Task: estimate the PBE+D3(BJ) result for SnSSe (Cm, no. 8) (+2% biaxial strain parallel to (001)).
Answer: me* 0.34 m_0

Q: What does PBEsol give for ordered Zr0.125Ti0.875Si (Pmmm, no. 47)?
A: The ΔEf is -0.61 eV atom⁻¹.

Task: estimate the PET-OMAD-S (machine-learned potential) result for WNbSi4 (C2/m, no. 12) (uniaxially strained by +1.5% along [010]).
Answer: strain energy per atom 2.502 meV per atom and uniaxial stress (+ tensile, − compressive) 3.805 GPa

Task: estimate the AM05 result for CuPtOSe (R3m, no. 160).
Answer: electronic density of states near the Fermi level (within about 0.2 eV) 0.620 states/eV per atom